Computed values

Compound, Space group, System, Functional, Result
Zr2AgIn, I4/mmm, -, MS0, N(E) within ~0.4 eV of EF 0.911 states/eV per atom
CsLiMgS2, C2/m, "phosphorus incorporated on the sulfur sublattice (P_S) (5-fold site), sublattice concentration 1/12", r2SCAN, length of lattice vector a 13.51 Å; cell parameter along the b axis 4.119 Å; c lattice constant 10.49 Å; mean dopant–neighbour distance over the 5 closest atoms 2.560 Å; relative variation of the volume per atom 0.936 %
ZrSnS4, -, "neutral tin antisite on the zirconium site (Sn_Zr) in a sheet, 36-atom supercell", LDA, electron affinity 5.86 eV
TiNi2Al5, I4/mmm, "(1 0 0)-oriented surface, t_film = 9.8 Å", PBEsol, calculated electronic band gap 0.00 eV